Calculated properties

| Crystal | Space group | Functional | Result |
|---|---|---|---|
| Ga₃InPSb₃ | Pmm2 | r2SCAN meta-GGA | volume 28.0 Å³/atom |
| YSrBaAsO₆ | F4̄3m | DD-PBE0 | theoretical smallest direct gap 6.389 eV |